Calculated properties

We ran r2SCAN+rVV10 on the reaction Ru(EtCp)* + H2 → RuH(EtCp)* + H* (with that H on an atom that held the fragment) on amorphous Si3N4 with 4.3 NH2 and 4.3 NH per nm², carrying the product of N-H* + Ru(EtCp)(NC4H4) → N-Ru(EtCp)* + pyrrole (slab cell with a surface area of 1.16 nm²) (remark: one patch of a glass that a learned potential made; the precursor's own reaction is doubtful; the slab has a lower form) and found that its net Bader charge of the reacting N atom at the TS is -1.64 e and its net Bader charge of the reacting Ru atom at the TS is 0.69 e.